rev-vdW-DF2 gives BOC(CH3)(CHC(CH3)(O)) on Cu(111) a net Bader charge of the adsorbate of -0.07 e, an adsorption-induced work function change at a coverage of one adsorbate per 0.9 nm² of -1.35 eV and a highest harmonic wavenumber of the adsorbate of 3092 cm-1.
r2SCAN+rVV10 gives CF3 adsorbed on silicon (100)-(2×1) terminated with one Cl per dimer atom (coverage 0.85 per nm², intact) (remark: a bond of the surface opens) a net Bader charge of the adsorbate of -0.74 e, a vacuum-level change caused by the adsorbate of 0.24 eV and an absolute value of the Hirshfeld magnetic moment on the adsorbate of 0.01 μB.
r2SCAN+rVV10 predicts that SiH2(NHtBu)2 adsorbed on Si0.5Ge0.5(100)-(2×1), with one Cl on each dimer atom (coverage 0.41 per nm², intact) (remark: one random arrangement of the alloy) has a net Bader charge of the adsorbate of 0.01 e and a vacuum-level change caused by the adsorbate of 0.00 eV.
rev-vdW-DF2 predicts that adsorbed CH3CHCH on Si-terminated tetragonal WSi2(112) has a net Bader charge of the adsorbate of -0.67 e, an adsorption-induced work function change at a coverage of one adsorbate per 1.24 nm² of -0.38 eV and a highest harmonic wavenumber of the adsorbate of 3024 cm-1.
r2SCAN+rVV10 predicts that SiPh(OMe)3 adsorbed on Mo(110), with half a layer of O in threefold hollows (2×1) (coverage 0.55 per nm², intact) has a net Bader charge of the adsorbate of 0.06 e and a change in surface work function due to the adsorbate of -1.00 eV.
rev-vdW-DF2 gives SiBrI* on ScSi(010) (Sc/Si termination, cell with c < a < b) (remark: some starts fell apart, so it may be short-lived) a net Bader charge of the adsorbate of -1.21 e, an adsorption-induced work function change at a coverage of one adsorbate per 1.16 nm² of 1.37 eV and a highest harmonic wavenumber of the adsorbate of 312 cm-1.
r2SCAN+rVV10 predicts that NH3 on the wurtzite ZnO(10-10) facet, hydroxylated with 3.0 terminal and 3.0 bridging OH per nm² and carrying 3.0 H2O per nm² (coverage 0.75 per nm², intact) has a net Bader charge of the adsorbate of 0.07 e and a vacuum-level change caused by the adsorbate of -0.25 eV.
rev-vdW-DF2 gives cyclo[CH(SiI2)CHCHCHCH] adsorbed on Si-terminated TaSi2(10-12) (remark: some starts fell apart, so it may be short-lived) a net Bader charge of the adsorbate of -1.62 e, an adsorption-induced work function change at a coverage of one adsorbate per 1.53 nm² of -0.28 eV and a highest harmonic wavenumber of the adsorbate of 3126 cm-1.
rev-vdW-DF2 predicts that CuCl adsorbed on Al-terminated θ-CuAl2(001) precovered with 4.1 CH3 per nm² (1.46 nm² cell) (remark: the surface itself rearranges; an adsorbed state may be short-lived; it may split as it lands) has a net Bader charge of the adsorbate of -1.17 e, a ΔΦ (after minus before adsorption) of 0.10 eV and a highest harmonic wavenumber of the adsorbate of 282 cm-1.
rev-vdW-DF2 predicts that Ru(CH2C(CH)CH2)(CO)3 adsorbed on Ru(0001) precovered with 12.6 O per nm² (1.59 nm² cell) has a net Bader charge of the adsorbate of 0.21 e, a ΔΦ (after minus before adsorption) of -0.86 eV and a highest harmonic wavenumber of the adsorbate of 3145 cm-1.
r2SCAN+rVV10 predicts that Br2(ads) on surface-fluorinated monoclinic-phase HfO2(-111) with 18.3 F per 100 Å² (coverage 0.76 per nm², intact) (remark: the surface is metastable, as it has a lower form) has a net Bader charge of the adsorbate of 0.05 e and a vacuum-level change caused by the adsorbate of -0.20 eV.
rev-vdW-DF2 predicts that Ni(acac)2 adsorbed on Al/Ni-terminated NiAl(110) precovered with 1.8 acac per nm² (1.64 nm² cell, acac: acetylacetonate) has a net Bader charge of the adsorbate of -1.01 e, a ΔΦ (after minus before adsorption) of -0.37 eV and a highest harmonic wavenumber of the adsorbate of 3090 cm-1.